r2SCAN run on YMg3N3 (P63/mmc) finished: volume = 13.1 Å³ per atom
r2SCAN run on HfW7(001) surface (C2/m) finished: surface energy = 3.43 J/m²
r2SCAN run on Ni4Ir3Al4Si4 (P-43m) finished: volume = 12.8 Å³ per atom
r²SCAN0 run on Lu5CdSc5SiO18 (Pc) finished: calculated least direct gap = 6.10 eV, density = 6.81 g/cm³, energy above competing phases = 78 meV/atom
rev-vdW-DF2 run on 2H-MoS2 (P63/mmc) finished: calculated least direct gap = 1.67 eV
r²SCAN+U run on Cr2MoO6 (Pbcn) finished: density = 5.37 g/cm³, energy above competing phases = 27 meV/atom
r2SCAN run on Mg8ZrHg7 (Pmm2) finished: bulk modulus = 60 GPa
r²SCAN+rVV10 run on CsBa6HfRu4O18 (P-3m1) (remark: the magnetic order is undecided) finished: magnetic moment = 0.03 μB per atom
r2SCAN run on CoWN2 (P63/mmc), neutral N monovacancy (V_N), N-rich limit finished: formation energy = 2.30 eV
r²SCAN+rVV10 run on K7LiSi8 (Pa-3) finished: calculated band gap = 2.07 eV
r2SCAN run on Li4Ta3NbO12 (R3) finished: magnetic moment = 0.00 μB per atom
r2SCAN run on Mo5As2P4 (P-6m2) finished: formation energy = -0.56 eV per atom